With rev-vdW-DF2, we obtain for one carbon atom incorporated on the nickel sublattice of NiSi at 0.3 Å below the Ni/Si-terminated (111) face (axes b < a < c, C relaxes off the site) (remark: this method missed its lab check on pure metals) a formation energy of substitutional C from gaseous CH$_4$, yielding 2 H$_2$(g) and ferromagnetic bulk Ni of 3.21 eV and a ΔE$_{seg}$ (this site minus the equivalent site at 4.0 Å depth) of -0.74 eV.
With RPBE on rescaled rev-vdW-DF2 geometries, we obtain for N in place of one Mo atom 3.0 Å below the Mo(100) surface (N relaxes off the site) (remark: the same calculation in rev-vdW-DF2 missed its lab check on pure metals) a ΔE$_{sub}$ (N from NH$_3$(g) − 3/2 H$_2$(g), Mo to Mo(s)) of 2.49 eV and a ΔE$_{seg}$ (this site minus the equivalent site at 4.6 Å depth) of -0.26 eV.
Calculations on Sb in place of one Rh atom in the top plane of the stepped Rh(211) surface with RPBE on rescaled rev-vdW-DF2 geometries (remark: the same calculation in rev-vdW-DF2 missed its lab check on pure metals) yield a ΔE$_{sub}$ (Sb from SbH$_3$(g) − 3/2 H$_2$(g), Rh to Rh(s)) of -3.47 eV and a ΔE$_{seg}$ (this site minus the equivalent site at 4.5 Å depth) of -2.27 eV.
Calculations on O in place of one N atom 4.3 Å below the TiN(100) surface with rev-vdW-DF2 (remark: this method missed its lab check on pure metals; run without spin, though it may be magnetic) yield a substitution energy (O taken from gaseous H2O minus H2, N returned to gaseous NH3 minus 3/2 H2) of -0.05 eV.